Calculated properties

formula & space group & theory & result \\
\hline
N$_6$Sc$_5$Y & #12 & GW (G₀W₀@r²SCAN) & computed minimum vertical gap between the valence and conduction bands 1.97 eV; renormalisation factor Z at the valence-band maximum 0.75; quasiparticle weight at the conduction band minimum 0.78; computed band gap including spin-orbit coupling 1.13 eV; computed E$_g$^dir (with SOC) 1.96 eV \\
AsBa$_3$Na$_3$P$_2$ & #189 & r²SCAN+rVV10 & computed minimum vertical gap between the valence and conduction bands 1.21 eV \\
Al$_3$CaO$_7$Y & #4 & DFT-r2SCAN & computed minimum vertical gap between the valence and conduction bands 5.14 eV \\
Sc2Ti4O9 & Cc & DFT-HSE06 & computed minimum vertical gap between the valence and conduction bands 2.18 eV \\